DFT results

Within r2SCAN, MgNa2Cl4 (Pbam, No. 55) is found to have an electronic permittivity of 2.57, an ionic permittivity of 4.33, a refractive index of 1.60, a birefringence of 0.017, a reflectance below the gap of 0.054 and an electronic polarisability of 12.7 Å³ per formula unit. As measured, MgNa2Cl4 (Pbam) has a refractive index of 1.6 (at 589 nm, greatest principal value). Within r2SCAN, ZnBiO3 (R3, No. 146) (at T = 300 K) is found to have a lattice thermal conductivity within one 100 nm grain (a) of 1.7 W/(m K), a lattice thermal conductivity within one 100 nm grain (b) of 1.7 W/(m K) and a lattice thermal conductivity within one 100 nm grain (c) of 1.4 W/(m K).